When CHCHC(CC)CC adsorbed on Al/Ru-terminated RuAl(110) is calculated with r²SCAN+rVV10//rev-vdW-DF2 (remark: the same calculation in rev-vdW-DF2 missed its lab check; the slab's lower magnetic state isn't used), the formation energy relative to CH$_{4}$(g) and H$_{2}$(g) is 10.27 eV.

When the yttrium-nitrogen pair (Y$_{\mathrm{Zr}}$–N$_{\mathrm{O}}$) in HfZrO$_{4}$ in Pc (polar orthorhombic phase, alternating Hf/Zr (001) layers, charge state +1, S = 1/2, O site coordinated by 2 Hf and 1 Zr (average distance 2.11 Å), approximately C1 symmetry) is calculated with r²SCAN on HSE06 geometries, the spin population summed over all Hf atoms is 0.00 electrons, the spin population summed over all N atoms is 0.66 electrons, the spin population summed over all O atoms is 0.31 electrons, the spin population summed over all Y atoms is 0.02 electrons and the spin population summed over all Zr atoms is 0.01 electrons.

When an O atom (of a hydroxyl; neighbours Zn at 1.92 Å (which has 4 O), Zn at 2.08 Å (5 O), Zn at 2.09 Å (4 O); H at 1.003 Å; 1.0 Å from the defect) at interstitial H (charge +1; as a hydroxyl; nearest metals Zn at 2.5 Å, Zn at 2.6 Å, Zn at 2.6 Å, Zn at 2.7 Å and Zn at 2.7 Å) in a-Ga-Zn-O (cation ratio Ga:Zn = 1:5) (broadening = 1 eV, energy calibrated to expt. ZnO peak) is calculated with LAK with a full core hole on r²SCAN geometries (remark: not checked against measurements; a learned potential made the glass; includes a lasting rearrangement of the glass), the peak absorption cross section at the oxygen K edge (1st peak out of 3) is 0.75 Mb, the O K-edge absorption cross section at the 2nd of 3 peaks is 1.44 Mb and the O K-edge XANES intensity at the top of peak 3 of 3 (as a cross section) is 0.51 Mb.

We ran LAK on r²SCAN geometries on an O atom (bonded to 3 In and 1 Ga; 3.21 Å from the defect) at an O vacancy (charge +2; the missing O was bonded to 2 In and 1 Ga; nearest metals Ga at 2.1 Å, In at 2.4 Å, In at 2.4 Å, Zn at 2.9 Å and In at 3.5 Å) in non-crystalline In–Ga–Zn oxide with [In]:[Ga]:[Zn] = 10:1:1 (remark: such values missed their lab check; a learned potential made the glass) and found that its ¹⁷O quadrupolar coupling constant C_Q is -3.85 MHz.

We ran ωB97M-V/C-PCM//B3LYP-D4 with no outer waters on the aqueous reduction half-cell reaction [WOF(OH)$_{2}$(H$_{2}$O)$_{2}$] + H⁺ + e⁻ ⇌ [WF(OH)$_{3}$(H$_{2}$O)$_{2}$] (remark: the same calculation in ωB97M-V/SMD missed its lab check) and found that its E° vs SHE is -0.87 V.

We ran r²SCAN+rVV10 on the reaction GeH3* + H* → GeH2* + H2(g) (elimination from an adsorbed fragment; the group's H leaves with the other site's H) at the two atoms of one dimer (Ge-GeH3 and Ge-H) on otherwise H-covered Si(001)-2×1 (2.36 nm² cell) (remark: not checked against measurements; the path ends above the lowest product, and the step's own rise may be far lower; the path's product lies well above the lowest) and found that its max(E$_{j}$ − E$_{i}$) over all states i and later states j of the reaction path, including the desorbed state is 2.22 eV.

We ran hybrid DFT (HSE06) on palladium at the zinc position in ZnO (charge +1, spin 3/2, about C3v symmetry, nucleus: Zn with 4 O at 1.95 to 2.01 Å, 3.3 Å from the atom with the most spin, mean of 6 alike) and found that its zinc-67 nuclear quadrupole coupling constant (NQCC) is 10.3 MHz, its EFG asymmetry (V$_{xx}$ − V$_{yy}$)/V$_{zz}$ is 0.30, its N↑ − N↓ in the atom's Voronoi cell is 0.005 electrons, its site-projected net spin of s character (PAW sphere) is -0.001 electrons, its p-orbital spin population in the atom's PAW sphere is -0.001 electrons and its d-projected spin magnetization within the atom's PAW sphere is 0.007 electrons.

When one impact of a neutral 25 eV Xe atom on pristine monoclinic HfO$_{2}$($\bar{1}$11) (perpendicular impact, aimed 0.80 Å laterally from an O atom 1.2 Å beneath the top and 1.59 Å from a Hf atom 1.2 Å beneath the top, 0 K slab, at the instant of greatest force on the projectile) is calculated with RPBE on r²SCAN geometries (remark: not checked against measurements; one trajectory, not a mean), the E$_{pot}$ relative to the resting slab plus the isolated projectile is 13.04 eV.

When the etch step (*N)2(*NH)Si(NH2) + HF(g) + MeOH(g) → (*N)2(*NH)SiF + CH3OH(g) + NH3(g) (HF replacing NH2, with MeOH as the proton's relay) on β-Si3N4(0001) with 6.0 NH2 and 6.0 NH per nm² (1.50 nm² cell) is calculated with rev-vdW-DF2//r²SCAN+rVV10 (remark: not checked against measurements), the energy of the separated products relative to the separated reactants is -0.95 eV, the final-state energy before desorption, relative to the separated reactants is -1.67 eV and the E$_{des}$ of both gaseous products is 0.72 eV.

When the band of the Ru-C stretch of C bonded to three C and Ru (mixed with the antisymmetric Ru-C stretch of CH bonded to two C and Ru; one mode per cell) at the reacting site after the step O-H* + Ru(EtCp)2 → O-Ru(EtCp)* + EtCpH on hydroxylated α-Al$_{2}$O$_{3}$(0001) surface with 15.3 bridging OH groups per nm² (simulation cell of 1.4 nm²) is calculated with DFT-PBEsol (remark: such values missed their lab check in r2SCAN+rVV10; the product may have lower forms), the harmonic frequency is 448 cm^-1.

We ran PBEsol on HSE06 geometries on a titanium interstitial defect in Ge (at the measured lattice, charge +2, spin 1, about C3v symmetry, nucleus: Ge with 4 Ge at 2.44 to 2.45 Å, 6.19 Å from the atom with the most spin, mean of 6 alike) and found that its N↑ − N↓ in the atom's Voronoi cell is 0.004 electrons.

We ran BEEF-vdW on rev-vdW-DF2 geometries on an ordered monolayer of the thiol C11H25NS (R-SH → RS* + ½ H2, R = 11-aminoundecyl) on bare (111)-oriented iridium surface (molecular coverage 4.49 nm⁻², 2 per periodic cell) (remark: not checked against measurements) and found that its work function of the unfunctionalized surface is 5.72 eV.

We ran HSE06-D3(BJ)//r²SCAN+rVV10 on the reaction Mg* + PF3(g) → Mg(PF3)* at a top Mg atom (originally bonded to 5 Cl) on MgCl2(10-14) (1.56 nm² cell) (remark: not checked against measurements) and found that its reaction energy of the ligand's uptake is -0.44 eV.

When an O atom (bonded to 1 Si at 1.67 Å and 2 Hf at 2.03 to 2.25 Å; 2.9 Å from the defect's centre; 0.2 Å into the amorphous SiO2 from the interface) at an O vacancy with added F (charge +1; 1.2 Å into the amorphous HfO2 from the interface) in a stack of amorphous HfO2 on amorphous SiO2 is calculated with HSE06 ΔSCF (remark: atoms' shifts narrowly missed their lab check; one small model of the interface; includes a wider rearrangement of the stack; includes this model's interface dipole), the O 1s BE shift (reference: mean peak position inside the amorphous HfO$_{2}$, defect absent) is 1.39 eV.

We ran HISS + transition-state theory with r²SCAN prefactors on V_O defect in amorphous In-Ga oxide, In/Ga = 3/1 (independent structural model 3 with 180 atoms) (remark: a learned potential made the glass; not checked against measurements) and found that its log D (base 10, D in cm²/s) at 100 °C with E$_{F}$ pinned at the CBM and trapping in the 0 charge state is -19.8.

When the phosphorus-gallium pair (P$_{\mathrm{Si}}$–Ga$_{\mathrm{Si}}$) in low quartz (SiO$_{2}$) (lowest-energy configuration for each charge state) is calculated with DFT (r2SCAN) (remark: not checked against measurements), the lowest eigenvalue of the elastic dipole tensor in charge state 0 (positive for lattice expansion) is -2.7 eV, the intermediate eigenvalue of the elastic dipole tensor in charge state 0 (positive for lattice expansion) is -0.3 eV and the largest eigenvalue of the defect force-dipole tensor at charge 0 (positive when the defect expands the lattice) is 3.9 eV.